Calculated properties

Calculations on H_O in a-InSnO (In:Sn = 9:1) with DFT-r2SCAN (remark: a learned potential made the glass; not checked against measurements; in r2SCAN it would probably ionise first at most sites) yield a site-to-site standard deviation of the minimum single-hop barrier from metal-bound H to a hydroxyl, q = +1 of 0.22 eV and a SD over sites of the lowest one-hop barrier, H moving among the metal atoms, q = +1 of 0.62 eV. Calculations on chlorine substituting for oxygen in amorphous indium gallium zinc oxide (In:Ga:Zn = 10:1:1) with HISS (remark: a learned potential made the glass; not checked against measurements; a lower hop is often missed; one hop doesn't show how mobile it is) yield a σ_site of the lowest single-jump barrier for Cl migration, charge +1 of 0.75 eV. Calculations on interstitial hydrogen in amorphous indium gallium zinc oxide (In:Ga:Zn = 5:1:3) with DFT-r2SCAN (remark: a learned potential made the glass; not checked against measurements) yield a std. dev. over sites of the lowest single-hop barrier for the proton to move to another O, charge +1 of 0.23 eV. With DFT-HSE06, we obtain for F interstitial in low-density amorphous InGaZnO4 (4.75 g/cm³) (remark: a learned potential made the glass; not checked against measurements; a lower hop is often missed; one hop doesn't show how mobile it is) a σ_site of the lowest single-jump barrier for F migration, charge -1 of 0.44 eV. Calculations on interstitial chlorine in amorphous indium gallium zinc oxide (In:Ga:Zn = 1:1:2) with HSE06 (relaxed in HSE06) (remark: a learned potential made the glass; not checked against measurements; a lower hop is often missed; one hop doesn't show how mobile it is) yield a σ_site of the lowest single-jump barrier for Cl migration, charge -1 of 0.53 eV. With DFT-r2SCAN, we obtain for interstitial hydrogen in amorphous indium gallium zinc oxide (In:Ga:Zn = 2:1:2) (remark: a learned potential made the glass; not checked against measurements) a std. dev. over sites of the lowest single-hop barrier for the proton to move to another O, charge +1 of 0.22 eV. Calculations on interstitial hydrogen in amorphous indium gallium tin oxide (In:Ga:Sn = 4:1:1) with HISS (remark: a learned potential made the glass; not checked against measurements) yield a std. dev. over sites of the lowest single-hop barrier for the proton to move to another O, charge +1 of 0.35 eV. With DD-PBE0, we obtain for interstitial hydrogen in amorphous indium magnesium zinc oxide (In:Mg:Zn = 3:1:2) (remark: a learned potential made the glass; not checked against measurements) a std. dev. over sites of the lowest single-hop barrier for the proton to move to another O, charge +1 of 0.23 eV. With HISS, we obtain for a substitutional chlorine impurity (Cl_O) in an amorphous oxide of In and Zn in the atomic ratio 2:1 (remark: a learned potential made the glass; not checked against measurements; only 4 of 8 sites gave a value; a lower hop is often missed; one hop doesn't show how mobile it is; the sites that gave a value needn't be typical) a σ_site of the lowest single-jump barrier for Cl migration, charge +1 of 1.13 eV. With DD-PBE0, we obtain for interstitial O in amorphous Ga2O3 (remark: a learned potential made the glass; not checked against measurements; it may sooner change its charge at most sites; a lower hop is often missed) a standard deviation over sites of the lowest single-hop barrier (charge 0, the O-O bond passes to another pair of O) of 0.25 eV. With HISS, we obtain for Cl interstitial in amorphous Ga-Zn-O (Ga:Zn = 1:1) (remark: a learned potential made the glass; not checked against measurements; a lower hop is often missed; one hop doesn't show how mobile it is) a σ_site of the lowest single-jump barrier for Cl migration, charge -1 of 0.69 eV. Calculations on a substitutional fluorine impurity (F_O) in an amorphous oxide of In and Ga in the atomic ratio 3:1 with DD-PBE0 (remark: a learned potential made the glass; not checked against measurements; a lower hop is often missed; one hop doesn't show how mobile it is) yield a σ_site of the lowest single-jump barrier for F migration, charge +1 of 0.54 eV.